Computed values

## CaFeTeO6 (C2)
r2SCAN results
shear modulus: 52 GPa
elastic modulus (E): 134 GPa

## nickel beryllium silicide (Ni3Be2Si) (P-3m1)
PBEsol results
shear modulus: 75 GPa
elastic modulus (E): 200 GPa